Computed values

Sb2AsPF (C2/m) / PBE / P–neighbour distance averaged over the 3 closest atoms: 2.626 Å
As3 P1 (Cm, #8) / PBE+D3(BJ) / P–neighbour distance averaged over the 3 closest atoms: 2.391 Å / As–neighbour distance averaged over the 3 closest atoms: 2.461 Å